{"compound": "PtCs2F5", "space_group": "#123", "method": "mTASK", "density of states within about 0.2 eV of the Fermi level [states/eV per atom]": 0.056}
{"compound": "Zr2InN", "space_group": "P63/mmc", "method": "TM", "density of states within about 0.2 eV of the Fermi level [states/eV per atom]": 0.409}